Calculated properties

Ca2Mn3Sb2O12 (space group #146) / DFT-r2SCAN / ΔE_f -2.18 eV/atom
Ba2PaP3 (space group #12) / r²SCAN+rVV10 / modulus of elasticity in shear 33 GPa / Young's modulus (Y) 84 GPa
Sc(OH)2Br (space group Cc) / r²SCAN+rVV10 / magnetic moment per atom 0.00 μB/atom
Y4Cu3Al5 (space group C2/m) / DFT-r2SCAN / volume per atom 18.8 A^3/atom